DFT (r2SCAN) run on orthorhombic Ni6RuPt5 (Immm) finished: Ni 3d projected DOS at the Fermi level (states/eV per Ni atom) = 1.40, Ru 4d projected DOS at the Fermi level (states/eV per Ru atom) = 0.77, Pt 5d projected DOS at the Fermi level (states/eV per Pt atom) = 0.58
DFT (r2SCAN) run on hexagonal CaNi3ZnC (P6/mmm) finished: Ca 3d projected DOS at the Fermi level (states/eV per Ca atom) = 0.12, Ni 3d projected DOS at the Fermi level (states/eV per Ni atom) = 0.29, Zn 3d projected DOS at the Fermi level (states/eV per Zn atom) = 0.004, C 2p projected DOS at the Fermi level (states/eV per C atom) = 0.21
DFT (r2SCAN) run on Pt (I4/mmm) finished: Pt 5d projected DOS at the Fermi level (states/eV per Pt atom) = 1.00
DFT (r2SCAN) run on CaSc2Ni9 (R-3m) finished: Ca 3d projected DOS at the Fermi level (states/eV per Ca atom) = 0.21, Sc 3d projected DOS at the Fermi level (states/eV per Sc atom) = 0.37, Ni 3d projected DOS at the Fermi level (states/eV per Ni atom) = 0.69
DFT (r2SCAN) run on PdPt2Cu (R-3m) finished: Pd 4d projected DOS at the Fermi level (states/eV per Pd atom) = 1.27, Pt 5d projected DOS at the Fermi level (states/eV per Pt atom) = 0.99, Cu 3d projected DOS at the Fermi level (states/eV per Cu atom) = 0.38
DFT (r2SCAN) run on monoclinic LaNiAl11 (C2/m) finished: La 5d projected DOS at the Fermi level (states/eV per La atom) = 0.64, La 4f projected DOS at the Fermi level (states/eV per La atom) = 0.19, Ni 3d projected DOS at the Fermi level (states/eV per Ni atom) = 0.48, Al 3p projected DOS at the Fermi level (states/eV per Al atom) = 0.25
r²SCAN+U run on orthorhombic MnCr2AsO8 (Cmmm) finished: Mn 3d projected DOS at the Fermi level (states/eV per Mn atom) = 0.049, Cr 3d projected DOS at the Fermi level (states/eV per Cr atom) = 0.49, As 4s projected DOS at the Fermi level (states/eV per As atom) = 0.001, As 4p projected DOS at the Fermi level (states/eV per As atom) = 0.005, O 2p projected DOS at the Fermi level (states/eV per O atom) = 0.14
r²SCAN+U run on tetragonal Ba2LaFe2O7 (I4/mmm) finished: Ba 5d projected DOS at the Fermi level (states/eV per Ba atom) = 0.003, La 5d projected DOS at the Fermi level (states/eV per La atom) = 0.002, La 4f projected DOS at the Fermi level (states/eV per La atom) = 0.002, Fe 3d projected DOS at the Fermi level (states/eV per Fe atom) = 0.094, O 2p projected DOS at the Fermi level (states/eV per O atom) = 0.090